Simulation summary

Crystal	Space group	Theory	Remark	Calculated bandgap energy [eV]	expt.
Al<sub>2</sub>O<sub>3</sub>	P2<sub>1</sub>/c	HSE	-	6.35	Al2O3 (phase not stated): band gap 8.8 eV (approximate)
TlCuZn10S12	P3	r2SCANh	-	1.75	-
TlCs<sub>36</sub>Br<sub>39</sub>	Pmm2	HSE	-	2.23	-
MgSmSi	Pnma	r²SCAN	4f levels left out	0.00	-